## MgHg2Te3 in Cc
hybrid DFT (HSE06) results
computed lowest direct bandgap: 1.05 eV
computed Eg (with SOC): 0.76 eV

## Zr2Ni3Si in P63/mmc
DFT (r2SCAN) results
volumetric mass density: 7.65 g/cm3
energy relative to the most stable decomposition products: 52 meV/atom
cohesive energy (E_coh): 5.64 eV atom⁻¹
DOS at EF: 0.77 per eV per atom

## monoclinic GaTe
DD-r2SCANH with spin-orbit coupling results
computed E_gap: 1.79 eV
observed: band gap 1.8 eV (layered, 0 K)

## KGd(CO3)2 in Pmc21
DFT (r2SCAN) results
volumetric mass density: 4.16 g/cm3
energy relative to the most stable decomposition products: 25 meV/atom
cohesive energy (E_coh): 5.98 eV atom⁻¹

## AgSbTeO2F6 in P21/c
G0W0 with the Bethe-Salpeter equation (from r2SCAN) results
computed optical band gap (G0W0-BSE): 3.92 eV
lowest zero-momentum exciton energy EX (G0W0/BSE): 3.92 eV
computed binding energy of the exciton associated with the optical gap: 1.16 eV

## Zn2SiS4 in I-42m
hybrid DFT (HSE06) results
atomic volume: 21.1 Å³ per atom

## MgPSe2S in C2/m
hybrid DFT (HSE06) results
computed lowest direct bandgap: 3.15 eV
computed Eg (with SOC): 3.11 eV

## BaPb2Bi2 in R-3m
r2SCAN+rVV10 results
net magnetization: 0.00 μB/atom

## Au2SnF8 in C2/m
DFT (r2SCAN) results
bulk modulus B: 16 GPa

## MgNiSi2 in P21/m, (001) surface, slab: large
the study of adsorption in BEEF-vdW (on RPBE's structures) results
BEEF-vdW error estimate for E_ads(H): 0.05 eV

## ZrRhP in Pnma, (001) surface
DFT (r2SCAN) results
work function Φ: 3.93 eV

## Ba4GeAs4 in P-43n, face: (0 0 1)
DFT (r2SCAN) results
surface energy of the most stable (001) termination: 0.413 J/m²

## TaV2 in I4/mmm, (110) surface, slab: large
BEEF-vdW, on RPBE's structures results
ΔE_CO* (BEEF-vdW): -2.53 eV

## BiZr2O2 in P-3m1
r2SCAN+rVV10 results
atomic volume: 16.8 Å³ per atom

## Ag16Cd7PdGe8Te8Se24 in Cm
hybrid DFT (HSE06) results
computed E_gap: 0.37 eV

## Ag8Ga7SbSe8S8 in P1, (11-1) surface
DFT (r2SCAN) results
surface formation energy: 0.34 J/m²